Relaxed structures from a DFT study of Mn on B's site at the B core of the 30° Shockley partial in BP (F-43m)

They can include metastable forms and reference structures, such as a clean host or a free molecule. Learned potentials proposed many of the starting structures, and made any amorphous part.

The defect in the dipole's cell (B287MnP288, charge +1, net moment 3 μB), relaxed in r2SCAN:
576
Lattice="17.1489 -15.7539 0.7958 16.2748 15.7539 -0.6512 0 0 12.8304" pbc="T T T"
P 10.004 7.536 -0.245
B 11.876 8.185 -0.156
B 22.995 8.185 -0.194
P 13.769 4.907 -0.1
P 19.333 4.909 -0.077
B 15.622 5.56 -0.079
B 21.171 5.571 -0.119
P 15.606 7.524 -0.094
P 21.154 7.524 -0.132
B 17.46 8.176 -0.09
P 17.466 10.139 -0.071
P 11.893 10.161 -0.142
B 13.766 10.806 -0.081
B 19.316 10.79 -0.088
P 17.542 2.288 -0.005
B 13.816 2.943 -0.044
B 19.377 2.949 -0.029
P 13.814 12.775 -0.023
P 19.342 12.752 -0.039
B 15.687 13.43 0.006
P 10.333 -0.368 0.146
P 15.79 -0.333 0.093
B 12.125 0.313 0.078
B 17.62 0.325 0.078
B 10.366 -2.344 0.242
B 21.479 -2.277 0.227
P 23.419 -5.55 0.367
B 8.578 -5.027 0.377
P 8.579 -3.116 0.373
P 25.301 -2.863 0.41
P 6.72 -5.631 0.469
B 25.289 -4.868 0.454
B 4.905 -2.349 0.571
B 27.235 -2.302 0.673
P 4.957 -0.354 0.702
P 27.496 -0.348 0.822
B 3.175 0.332 0.783
P 32.954 -0.336 0.926
B 31.128 0.339 0.958
P 3.364 2.31 0.954
B 5.264 2.951 1.03
P 5.305 4.921 1.101
B 27.637 3.06 1.187
P 27.636 4.996 1.238
P 25.795 2.507 1.306
B 7.187 5.55 1.257
B 9.067 8.209 1.326
P 9.143 2.239 1.431
P 10.961 4.899 1.425
B 23.937 5.595 1.377
P 23.926 7.542 1.384
B 11.001 2.928 1.491
B 22.143 2.963 1.519
P 16.558 4.905 1.535
P 22.104 4.922 1.474
B 12.823 5.559 1.484
B 18.403 5.56 1.526
P 12.812 7.53 1.464
P 18.385 7.52 1.51
B 14.675 8.181 1.504
B 20.23 8.172 1.482
P 14.688 10.148 1.524
P 20.23 10.127 1.496
B 16.549 10.8 1.541
P 7.673 -0.543 1.597
P 14.761 2.286 1.585
P 20.315 2.295 1.577
B 16.604 2.943 1.585
P 16.59 12.765 1.597
B 18.447 13.424 1.591
P 14.97 -13.43 1.74
B 16.827 -12.77 1.739
P 13.024 -0.343 1.715
P 18.573 -0.33 1.685
B 9.383 0.29 1.716
B 14.854 0.323 1.686
B 20.406 0.333 1.664
P 16.87 -10.805 1.801
B 18.731 -10.153 1.821
B 13.201 -10.125 1.842
P 18.746 -8.185 1.848
B 15.04 -7.524 1.841
P 15.022 -5.566 1.833
B 16.867 -4.911 1.825
P 11.288 -2.98 1.848
P 16.823 -2.95 1.781
B 13.112 -2.306 1.79
B 18.666 -2.293 1.782
P 24.067 -0.27 1.762
P 13.196 -8.175 1.866
B 20.61 -7.535 1.891
P 20.602 -5.562 1.878
B 11.319 -4.939 1.885
B 22.466 -4.902 1.939
P 22.434 -2.925 1.879
P 24.351 -8.213 2.033
B 9.498 -7.565 1.965
P 9.49 -5.622 1.973
B 7.648 -2.439 1.963
B 24.31 -2.242 1.951
P 26.227 -5.553 2.101
B 5.798 -4.984 2.094
P 5.81 -3.039 2.125
B 28.11 -4.927 2.247
P 28.151 -2.954 2.305
B 6.027 0.294 2.275
Mn 26.103 0.545 2.291
B 30.041 -2.314 2.385
P 2.266 -0.343 2.367
B 0.448 0.333 2.409
P 30.174 -0.33 2.545
B 28.364 0.366 2.584
P 6.214 2.258 2.626
P 28.504 2.36 2.761
B 8.131 2.866 2.942
P 8.132 4.869 2.905
B 26.704 5.611 2.875
B 24.854 3.051 2.976
P 24.852 4.985 2.971
B 10.004 5.546 2.994
P 10.003 7.536 2.963
B 23 8.179 3.01
P 11.959 2.275 3.143
P 23.049 2.32 3.135
P 13.766 4.905 3.108
P 19.337 4.908 3.129
B 15.621 5.559 3.128
B 21.177 5.568 3.087
P 15.606 7.524 3.112
P 21.157 7.523 3.074
B 11.875 8.187 3.052
B 17.46 8.177 3.117
P 17.469 10.14 3.134
P 11.89 10.164 3.069
B 13.763 10.808 3.127
B 19.322 10.792 3.117
P 17.546 2.288 3.2
B 13.811 2.94 3.165
B 19.382 2.947 3.177
P 13.807 12.776 3.19
P 19.358 12.757 3.164
B 15.678 13.431 3.214
P 17.728 -13.437 3.331
P 15.804 -0.333 3.296
P 21.278 -0.32 3.316
B 12.066 0.313 3.306
B 17.635 0.325 3.28
B 23.065 0.346 3.297
B 14.078 -12.756 3.372
B 19.601 -12.776 3.36
P 14.103 -10.794 3.43
P 19.651 -10.81 3.426
B 15.953 -10.146 3.416
P 15.962 -8.183 3.441
B 17.814 -7.532 3.448
P 17.8 -5.568 3.438
B 14.09 -4.919 3.437
P 14.049 -2.959 3.396
P 19.608 -2.952 3.412
B 15.883 -2.297 3.373
B 21.453 -2.283 3.439
P 10.232 -0.375 3.375
B 21.525 -10.167 3.489
P 10.426 -8.202 3.544
P 21.544 -8.192 3.511
B 12.267 -7.537 3.484
P 12.253 -5.583 3.477
B 19.652 -4.916 3.462
B 10.351 -2.331 3.454
B 23.415 -7.542 3.604
P 23.416 -5.555 3.577
B 8.553 -4.963 3.589
P 8.54 -3.002 3.588
P 25.29 -2.885 3.631
P 6.717 -5.626 3.675
B 25.289 -4.88 3.666
B 4.938 -2.352 3.774
B 27.218 -2.289 3.912
P 5.078 -0.373 3.882
B 3.248 0.322 3.959
P 32.93 -0.335 4.134
P 27.418 -0.332 4.241
B 31.1 0.34 4.179
P 3.377 2.303 4.152
B 5.272 2.942 4.226
P 5.309 4.917 4.304
B 25.721 0.486 4.362
B 27.607 3.026 4.415
P 27.62 4.969 4.456
B 7.189 5.548 4.463
B 9.068 8.208 4.536
P 9.118 2.229 4.647
P 25.78 2.385 4.552
P 10.956 4.894 4.634
B 23.933 5.598 4.605
P 23.925 7.544 4.598
B 10.989 2.919 4.701
B 22.132 2.969 4.739
P 16.559 4.905 4.741
P 22.1 4.926 4.689
B 12.821 5.555 4.691
B 18.403 5.56 4.731
P 12.812 7.527 4.67
P 18.384 7.519 4.716
B 14.676 8.178 4.71
B 20.229 8.171 4.688
P 14.69 10.146 4.728
P 20.228 10.124 4.705
B 16.552 10.799 4.746
P 14.764 2.286 4.789
P 20.306 2.296 4.794
B 16.605 2.943 4.79
P 16.595 12.765 4.798
B 18.453 13.424 4.79
P 13.041 -0.342 4.904
P 18.551 -0.331 4.914
P 24.084 -0.302 4.891
B 14.864 0.323 4.881
B 20.368 0.331 4.902
P 14.959 -13.431 4.957
B 16.82 -12.77 4.95
P 16.866 -10.805 5.01
B 18.727 -10.153 5.03
B 15.035 -7.53 5.05
P 15.018 -5.57 5.042
B 16.863 -4.915 5.034
P 11.291 -2.981 5.048
P 16.817 -2.953 4.991
B 13.115 -2.306 4.992
B 18.659 -2.295 4.994
B 9.276 0.279 4.985
B 13.188 -10.138 5.054
P 13.191 -8.184 5.076
P 18.744 -8.186 5.056
B 20.606 -7.536 5.099
P 20.598 -5.566 5.086
B 11.321 -4.94 5.087
B 22.459 -4.906 5.146
P 22.424 -2.935 5.086
B 24.284 -2.249 5.147
P 24.352 -8.214 5.24
B 9.498 -7.566 5.161
P 9.492 -5.624 5.16
P 26.228 -5.555 5.314
B 5.793 -4.988 5.304
P 5.798 -3.046 5.349
B 7.623 -2.432 5.259
B 28.109 -4.925 5.46
P 28.146 -2.95 5.533
P 2.292 -0.343 5.547
B 5.915 0.313 5.546
B 30.041 -2.31 5.6
B 0.472 0.333 5.592
P 7.614 -0.539 5.661
P 30.173 -0.325 5.783
P 6.19 2.271 5.847
B 28.349 0.377 5.878
P 28.481 2.348 5.987
P 8.128 4.872 6.115
B 26.699 5.611 6.088
B 8.121 2.875 6.153
B 24.873 2.996 6.21
P 24.861 4.952 6.188
B 10.003 5.546 6.202
P 10.005 7.534 6.17
B 22.994 8.185 6.216
P 11.969 2.276 6.347
P 23.063 2.314 6.34
P 13.769 4.906 6.314
P 19.332 4.91 6.338
B 15.623 5.56 6.335
B 21.169 5.572 6.296
P 15.607 7.523 6.319
P 21.153 7.525 6.281
B 11.877 8.184 6.258
B 17.46 8.175 6.324
P 17.467 10.138 6.342
P 11.895 10.159 6.274
B 13.77 10.804 6.332
B 19.317 10.789 6.325
P 17.539 2.288 6.41
B 13.816 2.942 6.37
B 19.373 2.95 6.388
P 13.82 12.771 6.392
P 19.343 12.752 6.373
B 15.693 13.43 6.417
P 17.737 -13.437 6.533
P 15.785 -0.334 6.51
P 21.337 -0.322 6.51
B 12.126 0.313 6.493
B 17.612 0.324 6.497
B 23.164 0.35 6.477
B 14.06 -12.762 6.588
B 19.608 -12.778 6.56
P 14.098 -10.8 6.641
P 19.654 -10.812 6.63
B 15.949 -10.148 6.624
P 15.96 -8.185 6.649
P 17.8 -5.568 6.646
B 14.085 -4.919 6.646
P 14.043 -2.958 6.605
P 19.609 -2.95 6.62
B 15.877 -2.297 6.583
B 21.457 -2.285 6.647
P 10.334 -0.368 6.561
B 21.527 -10.17 6.694
P 21.545 -8.193 6.718
B 12.263 -7.537 6.693
B 17.813 -7.532 6.656
P 12.247 -5.581 6.686
B 19.653 -4.915 6.67
B 10.366 -2.345 6.657
P 10.42 -8.195 6.753
B 23.415 -7.542 6.811
P 23.415 -5.553 6.784
B 8.578 -5.028 6.79
P 8.579 -3.116 6.787
P 25.288 -2.869 6.839
P 6.719 -5.631 6.879
B 25.287 -4.871 6.873
B 4.906 -2.349 6.983
B 27.209 -2.256 7.133
P 4.959 -0.354 7.112
B 3.178 0.333 7.191
P 32.976 -0.337 7.329
B 31.166 0.338 7.369
P 3.366 2.31 7.367
B 5.265 2.951 7.444
P 27.369 -0.282 7.482
P 5.306 4.921 7.516
B 27.6 3.03 7.637
P 27.621 4.971 7.667
B 7.188 5.55 7.672
B 9.069 8.208 7.741
P 9.143 2.239 7.846
P 25.767 2.401 7.828
P 10.961 4.899 7.84
B 23.926 5.62 7.796
P 23.92 7.556 7.798
B 11.001 2.927 7.906
B 22.131 2.971 7.939
P 22.099 4.93 7.89
B 12.824 5.558 7.898
B 18.402 5.561 7.941
P 12.815 7.527 7.877
P 18.384 7.521 7.925
B 14.677 8.178 7.918
B 20.229 8.174 7.897
P 14.692 10.145 7.937
P 20.23 10.128 7.911
P 7.673 -0.543 8.011
P 14.76 2.286 8.001
P 20.308 2.297 7.996
B 16.603 2.944 8.001
P 16.557 4.906 7.95
B 16.553 10.798 7.955
P 16.596 12.763 8.009
B 18.452 13.423 8.003
P 13.023 -0.343 8.132
P 18.562 -0.33 8.108
P 24.066 -0.278 8.122
B 9.383 0.29 8.131
B 14.853 0.323 8.104
B 20.386 0.333 8.09
P 14.977 -13.431 8.158
B 16.831 -12.769 8.153
P 16.871 -10.805 8.216
B 18.731 -10.153 8.236
P 15.02 -5.569 8.249
B 16.864 -4.914 8.241
P 16.819 -2.951 8.198
B 13.111 -2.306 8.206
B 18.661 -2.294 8.201
B 13.188 -10.136 8.263
P 13.191 -8.182 8.283
P 18.746 -8.186 8.263
B 15.036 -7.528 8.257
B 20.608 -7.536 8.306
P 20.599 -5.565 8.293
B 11.319 -4.938 8.3
P 11.288 -2.979 8.263
P 22.426 -2.931 8.294
P 24.353 -8.213 8.448
B 9.496 -7.56 8.381
P 9.49 -5.619 8.388
B 22.46 -4.904 8.354
B 7.648 -2.438 8.377
B 24.28 -2.236 8.355
B 25.762 0.538 8.393
P 26.233 -5.555 8.515
B 5.798 -4.983 8.507
P 5.81 -3.038 8.539
B 28.117 -4.927 8.66
P 28.16 -2.954 8.719
B 6.025 0.294 8.69
B 30.062 -2.315 8.796
P 2.279 -0.343 8.778
B 0.47 0.333 8.816
P 30.26 -0.335 8.95
B 28.482 0.341 9.007
P 6.214 2.258 9.041
P 28.523 2.335 9.173
P 8.132 4.868 9.32
B 26.7 5.622 9.291
B 8.131 2.866 9.357
B 24.839 3.121 9.389
P 24.84 5.022 9.385
B 10.005 5.546 9.409
P 10.005 7.535 9.378
B 22.996 8.188 9.426
P 23.057 2.336 9.542
P 13.767 4.905 9.523
P 19.335 4.91 9.546
B 15.621 5.56 9.544
B 21.172 5.573 9.503
P 15.607 7.524 9.528
P 21.155 7.528 9.49
B 11.878 8.182 9.464
B 17.461 8.177 9.533
P 11.897 10.156 9.477
B 13.77 10.802 9.541
B 19.323 10.793 9.533
P 11.959 2.275 9.559
P 17.545 2.289 9.617
B 13.811 2.94 9.581
B 19.379 2.949 9.595
P 17.47 10.141 9.55
P 13.821 12.769 9.598
P 19.358 12.757 9.581
B 15.691 13.429 9.627
P 17.737 -13.436 9.744
P 15.804 -0.332 9.715
P 21.305 -0.316 9.722
B 12.065 0.313 9.722
B 17.635 0.326 9.702
B 23.095 0.357 9.673
B 14.082 -12.757 9.787
B 19.606 -12.774 9.773
P 14.107 -10.796 9.844
P 19.654 -10.809 9.841
B 15.955 -10.144 9.83
P 14.049 -2.957 9.812
P 19.612 -2.948 9.828
B 15.883 -2.296 9.79
P 10.231 -0.374 9.791
B 21.527 -10.165 9.904
P 15.963 -8.182 9.855
P 21.546 -8.19 9.926
B 12.267 -7.532 9.899
B 17.816 -7.53 9.863
P 12.253 -5.58 9.892
P 17.802 -5.566 9.854
B 14.09 -4.917 9.852
B 19.654 -4.913 9.877
B 10.351 -2.33 9.869
B 21.458 -2.279 9.854
P 10.428 -8.195 9.959
B 23.417 -7.539 10.018
P 23.421 -5.55 9.989
B 8.552 -4.96 10.004
P 8.539 -3 10.003
P 25.308 -2.874 10.031
P 6.715 -5.62 10.091
B 25.296 -4.872 10.074
B 4.939 -2.352 10.191
B 27.244 -2.271 10.314
P 5.078 -0.373 10.299
B 25.815 0.531 10.294
B 3.248 0.322 10.377
P 27.506 -0.298 10.546
P 32.971 -0.337 10.546
B 31.169 0.338 10.578
P 3.378 2.303 10.568
B 5.272 2.942 10.642
P 5.31 4.918 10.719
B 27.625 3.037 10.804
P 25.805 2.396 10.871
P 27.631 4.976 10.86
B 7.19 5.548 10.878
B 9.069 8.21 10.949
P 10.955 4.894 11.05
B 23.927 5.623 11.013
P 23.921 7.559 11.016
P 9.117 2.23 11.063
B 10.988 2.919 11.117
B 22.134 2.972 11.147
P 22.1 4.931 11.102
B 12.821 5.556 11.107
B 18.403 5.561 11.148
P 12.812 7.527 11.086
P 18.384 7.52 11.133
B 14.676 8.178 11.127
B 20.228 8.172 11.105
P 14.691 10.146 11.146
P 20.227 10.125 11.122
P 24.202 -0.266 11.213
P 14.764 2.287 11.206
P 20.311 2.298 11.208
B 16.605 2.944 11.207
P 16.558 4.906 11.158
B 16.552 10.799 11.164
P 16.596 12.765 11.216
B 18.454 13.423 11.209
P 13.04 -0.342 11.32
P 18.569 -0.329 11.329
B 14.863 0.324 11.298
B 20.397 0.335 11.312
P 14.981 -13.43 11.364
B 16.832 -12.766 11.363
P 16.873 -10.802 11.424
B 18.732 -10.149 11.445
B 16.866 -4.911 11.449
P 16.822 -2.949 11.407
B 13.115 -2.305 11.408
B 18.665 -2.292 11.41
B 9.274 0.279 11.4
B 13.195 -10.131 11.465
P 13.195 -8.178 11.489
P 18.748 -8.182 11.471
B 15.039 -7.525 11.464
B 20.611 -7.531 11.514
P 15.022 -5.567 11.457
P 20.606 -5.559 11.499
B 11.321 -4.937 11.501
P 11.291 -2.979 11.463
P 22.446 -2.919 11.495
B 24.314 -2.224 11.541
B 9.497 -7.559 11.575
P 9.492 -5.619 11.575
B 22.47 -4.895 11.558
P 24.353 -8.213 11.654
P 26.231 -5.551 11.723
B 5.793 -4.987 11.723
B 7.623 -2.431 11.676
P 5.797 -3.046 11.767
B 28.117 -4.935 11.863
P 28.166 -2.967 11.913
B 30.057 -2.313 12.001
P 2.293 -0.343 11.972
B 0.473 0.333 12.017
B 5.913 0.312 11.965
P 7.613 -0.539 12.079
P 30.229 -0.328 12.148
B 28.429 0.369 12.161
P 6.189 2.271 12.264
P 28.505 2.348 12.368
B 24.885 2.994 12.536
P 8.127 4.872 12.531
B 26.707 5.618 12.489
B 8.12 2.875 12.569
P 24.869 4.962 12.575
B 10.002 5.547 12.618
P 23.08 2.321 12.739
P 11.968 2.276 12.762
P 17.739 -13.436 12.95
P 21.393 -0.314 12.915
B 23.258 0.372 12.859
B 14.074 -12.756 12.99
B 19.609 -12.778 12.977
P 14.106 -10.793 13.049
P 19.655 -10.811 13.046
B 15.956 -10.143 13.037
P 14.045 -2.956 13.02
P 19.622 -2.942 13.033
B 15.879 -2.296 12.997
B 21.528 -10.169 13.109
P 15.965 -8.18 13.063
P 21.547 -8.191 13.132
B 12.266 -7.533 13.105
B 17.818 -7.528 13.07
P 12.249 -5.579 13.1
P 17.805 -5.563 13.061
B 14.087 -4.917 13.06
B 19.661 -4.908 13.084
P 10.423 -8.189 13.163
B 23.417 -7.54 13.226
